## orthorhombic BaSe₂Mo₂O₁₁ (space group Cmc2₁), neutral missing O atom (site 2 of 6), 32 atoms/cell
HSE06@PBE results
theoretical max. energy gap near E_F: 3.029 eV
theoretical E_gap (HOMO-LUMO): 1.155 eV

## c-Hf₃N₄, As substituting for N, 1/16 substitution
hybrid DFT (HSE06) results
remark: doubtful: this method may have relaxed the cell to another structure than the given one
theoretical max. energy gap near E_F: 1.784 eV
theoretical E_gap (HOMO-LUMO): 1.784 eV
lab value: undoped Hf3N4 (cubic (c-Hf3N4), I-43d): band gap = 1.8 eV

## monoclinic Sn₃Ge₅Se₅Te₃ (space group Pm), neutral missing Ge atom (site 1 of 5), 32 atoms/cell
hybrid DFT (HSE06) results
remark: doubtful: the cells may differ in a second way, such as a distortion that only some of them made, so their differences needn't come from the stated change
theoretical max. energy gap near E_F: 0.295 eV

## monoclinic SbTeSe (space group C2/m), Ge substituting for Sb, 1/12 substitution
hybrid DFT (HSE06) results
theoretical max. energy gap near E_F: 0.304 eV
theoretical E_gap (HOMO-LUMO): 0.000 eV

## monoclinic LiTlCl₄ (space group C2/m), neutral missing Cl atom (next to 2 Li and 1 Tl), 36 atoms/cell
DFT (LDA) results
remark: doubtful
theoretical max. energy gap near E_F: 0.877 eV
theoretical E_gap (HOMO-LUMO): 0.000 eV

## trigonal La₂YLu₃O₉ (space group P3m1)
hybrid DFT (HSE06) results
theoretical max. energy gap near E_F: 5.499 eV
theoretical E_gap (HOMO-LUMO): 5.499 eV

## FrLiPo (space group P4/nmm), neutral H interstitial, 24-atom cell
RS-DDH results
theoretical max. energy gap near E_F: 1.474 eV
theoretical E_gap (HOMO-LUMO): 0.222 eV
total spin magnetic moment of the cell: 1 μ_B
maximum local spin moment: 0.552 μ_B

## monoclinic InVO₄ (space group C2/m), Ge substituting for O (site 4 of 5), 1/16 substitution
DFT (r2SCAN) results
remark: doubtful
theoretical max. energy gap near E_F: 0.965 eV

## Ca2RuAgO6 (space group R3)
Hartree-Fock results
remark: doubtful: it relaxed to a cell whose proportions differ from the given one's by over 8%
theoretical max. energy gap near E_F: 5.133 eV
theoretical E_gap (HOMO-LUMO): 5.133 eV

## CsAgAu2Se2 (space group C2/m), neutral Au vacancy, 36-atom cell
hybrid DFT (HSE06) results
remark: doubtful: a missing or small moment may come from starting with too little spin, or none
theoretical max. energy gap near E_F: 2.422 eV

## rhombohedral MgCoO₃ (space group R3̄), F substituting for O, 1/24 substitution
DFT (PBEsol) results
theoretical max. energy gap near E_F: 0.438 eV
theoretical E_gap (HOMO-LUMO): 0.000 eV

## matlockite-type BaFCl, neutral missing F atom, 24 atoms/cell
DFT (PBEsol) results
theoretical max. energy gap near E_F: 4.234 eV
theoretical E_gap (HOMO-LUMO): 0.431 eV